Calculations on orthorhombic Hf20MoGe11 (space group Amm2, No. 38) with r²SCAN+SOC yield a N(E) within ~0.4 eV of EF of 0.547 states/eV per atom.

Calculations on a neutral niobium-on-yttrium antisite (Nb_Y) in tetragonal Y2TiNbGe2 (space group P-4m2, No. 115) (24-atom supercell) with MS2 yield a N(E) within ~0.4 eV of EF of 0.771 states/eV per atom.

Calculations on monoclinic Nb6AsPS12 (space group Pm, No. 6) with HSE06 yield a N(E) within ~0.4 eV of EF of 0.262 states/eV per atom.

Calculations on triclinic MgSc3N (space group P1, No. 1) with LDA yield a N(E) within ~0.4 eV of EF of 0.991 states/eV per atom.

With WC, we obtain for a neutral zirconium vacancy defect (Vac_Zr) (15-fold site) in monoclinic Zr3InC (space group C2/m, No. 12) (30-atom supercell) a N(E) within ~0.4 eV of EF of 0.694 states/eV per atom.

Calculations on a gold-for-aluminum substitution (Au_Al) in Ti2AlC MAX phase (site fraction 1/8) with r2SCAN yield a N(E) within ~0.4 eV of EF of 0.443 states/eV per atom.

Calculations on hexagonal SrZn2 (space group P63/mmc, No. 194) with HSE12s yield a N(E) within ~0.4 eV of EF of 0.445 states/eV per atom.

Calculations on Se substituting for P in BaGaP2O8 (space group C2/m) (1 in 8) with r2SCAN (remark: doubtful: the average over energy may be far from the value at the Fermi level itself, and can even change the other way) yield a N(E) within ~0.4 eV of EF of 0.601 states/eV per atom.

With PBEsol, we obtain for a neutral Ga vacancy in Hf6PdGa2 (space group P-62m) (27-atom cell) a N(E) within ~0.4 eV of EF of 0.937 states/eV per atom.

Calculations on Cu2Zn3 (space group Fdd2) with PBEsol yield a N(E) within ~0.4 eV of EF of 0.208 states/eV per atom.

Calculations on a neutral Pt-on-Ga antisite (10-fold site) in BaPt2CuGa4 (space group R-3m) (32-atom cell) with PBEsol yield a N(E) within ~0.4 eV of EF of 0.401 states/eV per atom.

With MS1, we obtain for rhombohedral Hf2GaC (space group R3m, No. 160) a N(E) within ~0.4 eV of EF of 0.318 states/eV per atom.

Calculations on a neutral titanium-on-strontium antisite (Ti_Sr) (site 2 of 2) in trigonal Sr3NbTi2O9 (space group P-3m1, No. 164) (30-atom supercell) with PBEsol yield a N(E) within ~0.4 eV of EF of 0.265 states/eV per atom.

Calculations on Nb substituting for V (site 2 of 2) in V2WMoSi8 (space group P2/m) (1 in 4) with PBEsol yield a N(E) within ~0.4 eV of EF of 0.312 states/eV per atom.

With PBEsol, we obtain for Ta substituting for Pd in TiPd2 (space group I4/mmm) (1 in 18) a N(E) within ~0.4 eV of EF of 0.736 states/eV per atom.

Calculations on a platinum-for-gold substitution (Pt_Au) (6-fold site) in orthorhombic Au7ZnIn2Sb2 (space group Fmmm, No. 69) (site fraction 1/14) with r²SCAN-L yield a N(E) within ~0.4 eV of EF of 0.365 states/eV per atom.

Calculations on tetragonal Be2Nb3 (space group P4/mbm, No. 127) with rMS-RPBEl yield a N(E) within ~0.4 eV of EF of 0.918 states/eV per atom.

With PBEsol, we obtain for a neutral lithium-on-vanadium antisite (Li_V) in tetragonal LiVO2 (space group I41/amd, No. 141) (32-atom supercell) a N(E) within ~0.4 eV of EF of 0.456 states/eV per atom, a spin polarisation near the Fermi level of -0.29 %, a total spin moment ms of the cell of 1.473 μ_B and a largest local magnetic moment (spin contribution) of 1.077 μ_B.

With HSE06, we obtain for a nitrogen-for-oxygen substitution (N_O) (site 3 of 8) in monoclinic NbTi3O8 (space group Cm, No. 8) (site fraction 1/24) a N(E) within ~0.4 eV of EF of 0.208 states/eV per atom.

With HSE06, we obtain for Chevrel-phase SrMo6Se8 a N(E) within ~0.4 eV of EF of 0.309 states/eV per atom.

With PBEsol, we obtain for a zinc-for-cobalt substitution (Zn_Co) (11-fold site) in orthorhombic FeCo2Ge2 (space group Pmma, No. 51) (site fraction 1/12) (remark: doubtful: it relaxed to a cell whose proportions differ from the given one's by over 8%) a N(E) within ~0.4 eV of EF of 0.812 states/eV per atom, a spin polarisation near the Fermi level of -30.38 %, a total spin moment ms of the cell of 14.41 μ_B and a largest local magnetic moment (spin contribution) of 2.230 μ_B.

With PBEsol, we obtain for hexagonal Ta2Ni3Zn (space group P63/mmc, No. 194) a N(E) within ~0.4 eV of EF of 1.054 states/eV per atom.

Calculations on Au3SnBi2 (space group Fmmm) with PBEsol yield a N(E) within ~0.4 eV of EF of 0.448 states/eV per atom.

Calculations on a neutral platinum-on-iridium antisite (Pt_Ir) (4-fold site) in tetragonal Sr2Ir3PtGa4 (space group P-4m2, No. 115) (30-atom supercell) with HSE06 yield a N(E) within ~0.4 eV of EF of 0.308 states/eV per atom.